DFT results

compound; system; method; remark; result
GaAs(110), with one OH on each top Ga and one H on each top As; "band of the Si-O stretch of O bonded to Ga and Si (mixed with the Ga-O stretch of O bonded to Ga and Si; one mode per cell) at the reacting site after the step O-H* + SiMe3(NMe2) → O-SiMe3* + HNMe2, 1.4 nm² cell"; PBEsol; "not checked against measurements; the product may have lower forms; rough, from few k-points"; IR intensity per cell summed over both in-plane directions 51 km/mol
Q³ α-cristobalite SiO2(101) surface (4.9 SiOH nm⁻²); band of the umbrella of CH3 bonded to N (6 modes per cell) at the reacting site after the step Zn-O-H* + Hf(NMe2)4 → Zn-O-Hf(NMe2)3* + HNMe2 (earlier: ZnMe2 binds at O-H and loses Me as CH4, then H2O replaces the grafted group's Me with OH, releasing CH4), 1.6 nm² per periodic cell; PBEsol; "not checked against measurements; the product may have lower forms; rough, from few k-points"; IR intensity per cell summed over both in-plane directions 15 km/mol
bare InAs(110) surface with no adsorbates; "band of the rock of CH3 bonded to Si (the highest in wavenumber of 3 such; 3 modes per cell) at the reacting site after the step SiMe3(NMe2) → SiMe3* + NMe2*, 1.6 nm² per periodic cell"; rev-vdW-DF2; "not checked against measurements; the product may have lower forms"; I_IR per cell (E ⊥ surface) 44 km/mol
H-passivated Si(100)-2×1 surface made up of H–Si–Si–H dimers; band of the umbrella of CH3 bonded to O (3 modes per cell) at the reacting site after the step Si-H* + Hf(OMe)4 → Si-Hf(OMe)3* + MeOH, 1.2 nm² per periodic cell; rev-vdW-DF2; "not checked against measurements; the product may have lower forms"; I_IR per cell (E ⊥ surface) 2.1 km/mol
hydroxyl-covered (0001) face of alpha-Al2O3 with 15.3 bridged OH groups/nm²; "band of the bend of CH bonded to two C (the 3rd highest in wavenumber of 9 such; 2 modes per cell) at the reacting site after the step O-H* + SiPh(OMe)3 → O-SiPh(OMe)2* + MeOH, 1.4 nm² per periodic cell"; r2SCAN+rVV10; "not checked against measurements; the product may have lower forms"; I_IR per cell (E ⊥ surface) 1.6 km/mol
bare Rh(111); "band of the bend of CH bonded to two C and Co (the 5th highest in wavenumber of 6 such; 2 modes per cell) at the reacting site after the step CoCp(CO)2 → Co(C5H5)(CO)* + CO*, 1.0 nm² cell"; rev-vdW-DF2; "not checked against measurements; the product may have lower forms"; I_IR per cell (E ⊥ surface) 0.7 km/mol
O/Ir(111) at θ = 1/4 ML, fcc hollow sites, (2×2); "band of the C-C stretch of CH bonded to two C and Ru (mixed with the bend of CH bonded to two C and Ru; the higher in wavenumber of 2 such; 2 modes per cell) at the reacting site after the step RuCp2 → Ru(C5H5)* + C5H5*, 1.0 nm² per periodic cell"; r2SCAN+rVV10; "not checked against measurements; the product may have lower forms"; I_IR per cell (E ⊥ surface) 0.4 km/mol
clean (100) surface of copper; "band of the rock of CH3 bonded to Si (the lower in wavenumber of 2 such; 3 modes per cell) at the reacting site after the step SiMe3(NMe2) → SiMe3* + NMe2*, 1.0 nm² per periodic cell"; rev-vdW-DF2; "not checked against measurements; the product may have lower forms"; I_IR per cell (E ⊥ surface) 0.4 km/mol
bare Ge(001) slab with the (2×1) reconstruction; band of the twist of BH2 bonded to two Ge (one mode per cell) at the reacting site after the step BH3(g) → BH2* + H* (at the two atoms of one dimer (bare Ge and bare Ge)), 2.6 nm² per periodic cell; PBEsol; "not checked against measurements; other bonds also changed, which the equation doesn't show; the product may have lower forms; rough, from few k-points"; IR intensity per cell summed over both in-plane directions 58 km/mol
β-Si3N4(0001) (NH2: 6.0 nm⁻², NH: 6.0 nm⁻²); "band of the bend of CH bonded to two C (mixed with the skeletal bend at C bonded to two C and Si; the 8th highest in wavenumber of 9 such; one mode per cell) at the reacting site after the step N-H* + SiPh(OMe)3 → N-SiPh(OMe)2* + MeOH, 1.5 nm² per periodic cell"; rev-vdW-DF2; "not checked against measurements; the product may have lower forms"; I_IR per cell (E ⊥ surface) 6.8 km/mol
OH-terminated amorphous InGaZnO4 (6.9 OH nm⁻²); "band of the Ga-O stretch of O bonded to Ga and Ti (mixed with the Ti-O stretch of OH bonded to Ga and Ti; Ti-Cl stretch of Cl bonded to Ti; one mode per cell) at the reacting site after the step O-H* + TiCl4 → O-TiCl3* + HCl, 1.2 nm² per periodic cell"; PBEsol; "not checked against measurements; one small patch, and a learned potential made the glass; the product may have lower forms"; I_IR per cell (E ⊥ surface) 3.3 km/mol
hydroxyl-terminated monoclinic HfO2(-111) with 2.3 terminal and 2.3 bridged OH per nm²; "band of the bend of OH bonded to two Hf (the lower in wavenumber of 2 such; one mode per cell) at the reacting site before the step O-H* + AlEt3 → O-AlEt2* + C2H6, 1.3 nm² per periodic cell"; rev-vdW-DF2; not checked against measurements; I_IR per cell (E ⊥ surface) 30 km/mol
clean (110) surface of molybdenum; "band of the C-H stretch of CH3 bonded to three Mo (the higher in wavenumber of 2 such; one mode per cell) at the reacting site after the step Pt(MeCp)Me3 → Pt(MeCp)Me2* + Me*, 1.1 nm² per periodic cell"; rev-vdW-DF2; "not checked against measurements; other bonds also changed, which the equation doesn't show; the product may have lower forms"; I_IR per cell (E ⊥ surface) 0.1 km/mol
clean (0001) surface of ruthenium; band of the antisymmetric Ti-Cl stretch of Cl bonded to Ru and Ti (one mode per cell) at the reacting site before the step TiCl2* → TiCl* + Cl* (earlier: TiCl4 dissociates at its bond to Cl, then the fragment gives Cl to the face), 1.0 nm² per periodic cell; r2SCAN+rVV10; not checked against measurements; I_IR per cell (E ⊥ surface) 0.1 km/mol
hydrogen-terminated Si0.5Ge0.5(100) (2×1 reconstruction, one hydrogen atom at each end of every dimer); "band of the rock of CH3 bonded to N (mixed with the rock of CH3 bonded to C; the lower in wavenumber of 2 such; 6 modes per cell) at the reacting site after the step Si-H* + Hf(NEtMe)4 → Si-Hf(NEtMe)3* + HNEtMe, 1.2 nm² per periodic cell"; rev-vdW-DF2; "not checked against measurements; one random arrangement of the alloy; the product may have lower forms"; I_IR per cell (E ⊥ surface) 8.9 km/mol